Within revTPSS, Ti2NbMo2 [R-3m] is found to have a formation energy of -0.10 eV atom⁻¹. Within r2SCAN+U+rVV10, Br2 Fe2 O5 Sr3 [I4/mmm, no. 139] is found to have a formation energy of -2.46 eV atom⁻¹. Within r2SCAN+rVV10, (CH6N3)(N3O4) [P-1, no. 2] is found to have a formation energy of -0.28 eV atom⁻¹. Within r²SCAN, the La-Cu-Bi compound La3Cu3Bi4 [I-43d, no. 220] is found to have a formation energy of -0.77 eV atom⁻¹. scandium iridium silicide (ScIr2Si2) [I4/mmm, no. 139] was studied in r²SCAN, where its formation energy equals -1.06 eV atom⁻¹. lanthanum titanium germanide (LaTiGe) [P4/nmm, no. 129] was studied in PBEsol, where its formation energy equals -0.64 eV atom⁻¹. calcium lead titanium oxide (CaPbTi2O6) [Amm2, no. 38] was studied in r²SCAN, where its formation energy equals -2.98 eV atom⁻¹. Within r²SCAN, zirconium tin oxide (Zr5Sn3O) [P63/mcm, no. 193] is found to have a formation energy of -1.14 eV atom⁻¹. Within r²SCAN, Na3 Sb1 Te3 [P213, no. 198] is found to have a formation energy of -0.79 eV atom⁻¹. Within r2SCAN+rVV10, Fe5Ge2 [R-3m] is found to have a formation energy of -0.04 eV atom⁻¹. S1 Se3 Sn3 [P21/m, no. 11] was studied in r²SCAN, where its formation energy equals -0.43 eV atom⁻¹. B3 Na1 S5 [Pna21, no. 33] was studied in r2SCAN+rVV10, where its formation energy equals -0.67 eV atom⁻¹. As measured, LaAlO3 (perovskite, R-3c) has a formation enthalpy of -1801.6 kJ/mol, or -3.7345 eV/atom (298 K). Within HSE06, cubic perovskite LaAlO3 is found to have a formation energy of -3.44 eV atom⁻¹. Within r2SCAN+rVV10, the Ti-Zn-Bi compound Ti4ZnBi2 [I4/mcm, no. 140] is found to have a formation energy of -0.28 eV atom⁻¹. Within r2SCAN+U, KFeF4 [Cmcm] is found to have a formation energy of -2.84 eV atom⁻¹. Within r²SCAN, the Mg-Zn-Al compound Mg16ZnAl12 [I-43m, no. 217] (no spin) is found to have a formation energy of 0.01 eV atom⁻¹. Sr2LuRuO6 double perovskite was studied in r²SCAN, where its formation energy equals -2.75 eV atom⁻¹. gallium aluminum nitride (Ga2AlN3) [Imm2, no. 44] was studied in r²SCAN, where its formation energy equals -0.97 eV atom⁻¹. Zr4MnCu [I422] (no spin) was studied in r²SCAN, where its formation energy equals 0.05 eV atom⁻¹. the Fe-Ga-Al compound Fe5GaAl4 [P4/mmm, no. 123] was studied in r²SCAN, where its formation energy equals -0.22 eV atom⁻¹. H1 Nb5 Si3 [I4/mcm, no. 140] (no spin) was studied in r²SCAN, where its formation energy equals -0.70 eV atom⁻¹. KTm2Ag3Se5 [Cmcm] was studied in r2SCAN+rVV10, where its formation energy equals -1.28 eV atom⁻¹. NdOsI [P-3m1] was studied in optB88-vdW, where its formation energy equals -0.82 eV atom⁻¹. MgFeO(BO3) [Pnma] was studied in r2SCAN+U, where its formation energy equals -2.48 eV atom⁻¹. strontium silver selenide (SrAg2Se2) [P-3m1, no. 164] was studied in r²SCAN, where its formation energy equals -1.03 eV atom⁻¹. barium lanthanum selenide (BaLa2Se4) [I-42d, no. 122] was studied in HSE06, where its formation energy equals -2.29 eV atom⁻¹. Within r²SCAN, the Lu-Ni-Sn compound LuNiSn2 [C2/m, no. 12] (no spin) is found to have a formation energy of -0.38 eV atom⁻¹. Within r²SCAN, Ge1 S1 Sc2 [R-3m, no. 166] is found to have a formation energy of -1.52 eV atom⁻¹. Mo3B2 [P4/mbm] was studied in r²SCAN, where its formation energy equals -0.40 eV atom⁻¹. sodium lead oxide (Na6PbO5) [I4mm, no. 107] was studied in r²SCAN, where its formation energy equals -1.43 eV atom⁻¹. Experimentally, Mg2CoH5 (P4/nmm) has a formation enthalpy of -215 kJ/mol. Within r²SCAN, magnesium cobalt hydride (Mg2CoH5) [I4mm, no. 107] is found to have a formation energy of -0.29 eV atom⁻¹. Within r²SCAN, titanium aluminum carbide (Ti3AlC4) [Pm-3m, no. 221] is found to have a formation energy of -0.55 eV atom⁻¹.